Calculated properties

SbCO2I3 in R32 | r2SCAN+D4 | crystallographic density Dx 4.21 g/cm^3 | E_compound − E_competing phases 134 meV per atom | density of states at the Fermi level 0.00 per eV per atom
Ni2Po2Cl in R-3m | r2SCAN meta-GGA | crystallographic density Dx 8.66 g/cm^3 | E_compound − E_competing phases 118 meV per atom | cohesive energy 3.24 eV per atom | density of states at the Fermi level 0.41 per eV per atom
SnTaS2 in P63/mmc | r2SCAN meta-GGA | crystallographic density Dx 7.18 g/cm^3 | E_compound − E_competing phases 2 meV per atom | cohesive energy 5.23 eV per atom | density of states at the Fermi level 0.25 per eV per atom; vs experiment: density = 7.31 g/cm³ (density from cell, neutron powder diffraction)
PaO(IO4) in P212121 | r2SCAN meta-GGA | crystallographic density Dx 7.52 g/cm^3 | E_compound − E_competing phases 22 meV per atom | cohesive energy 5.14 eV per atom
SmB2C2 in P4/mbm | r2SCAN meta-GGA | crystallographic density Dx 6.06 g/cm^3 | E_compound − E_competing phases -83 meV per atom | density of states at the Fermi level 0.19 per eV per atom
KSn2P3O12 in R-3c | r2SCAN meta-GGA | crystallographic density Dx 3.73 g/cm^3 | E_compound − E_competing phases 8 meV per atom | cohesive energy 5.15 eV per atom; vs experiment: KSn2P3O12 (NASICON type, R-3): density = 3.9443 g/cm³ (single crystal, 298 K, X-ray density, single-crystal X-ray diffraction)
Cu5P2 in Ibam | r2SCAN meta-GGA | crystallographic density Dx 7.28 g/cm^3 | E_compound − E_competing phases 71 meV per atom | cohesive energy 3.78 eV per atom | density of states at the Fermi level 0.26 per eV per atom
IrY in Pm-3m | DFT-LDA | crystallographic density Dx 12.33 g/cm^3 | density of states at the Fermi level 0.42 per eV per atom